hexagonal boron nitride (0001) covered by XeF3(10-1); r2SCAN+rVV10; ideal work of separation (W_sep) 0.16 J m⁻²; smallest cross-interface atomic separation 2.67 Å; interface dipole 0.03 eV
Zr5Si3 contact to aluminum antimonide (110); r2SCAN with HSE06 band edges (remark: this method failed a lab check: a barrier's change between two contacts on one III–V crystal; this method failed a lab check: a barrier's change between two nitrides or other such compounds on Si or Ge); n-type SBH 0.77 eV; p-type SBH 0.80 eV
nickel disilicide contact to silicon(001), with Ga segregation; r2SCAN with HSE06 band edges (remark: this method failed its lab check); n-type SBH 0.35 eV; p-type SBH 0.77 eV
amorphous Ta0.8Sr0.2O2.2/gallium nitride; r2SCAN with hybrid band edges (remark: a learned potential made the glass; this method failed a lab check: barrier for electrons); electron tunneling barrier 1.695 eV
junction between Al0.5Ga0.5As0.875Sb0.125 and GeSn (Sn content 6.25%), (110) orientation, at the in-plane lattice constant of Ge; HSE06 with spin–orbit coupling; ΔEv (first layer relative to the second layer) -0.822 eV; computed Eg(first layer) 1.608 eV; computed Eg(second layer) 0.482 eV
Zr5Al3C(0001)/gallium antimonide (111)A interface; r2SCAN+rVV10 with HSE06 band edges (remark: this method failed a lab check: a barrier's change between two metals on one substrate); n-type SBH 0.33 eV; p-type SBH 0.29 eV
dinickel silicide contact to 3C-SiC(110); r²SCAN; interfacial energy per unit area (γ_int) 2.31 J m⁻²
PtSb electrode on amorphous alumina; r2SCAN with HSE06 band edges (remark: a learned potential made the glass; doubtful); p-type SBH 3.553 eV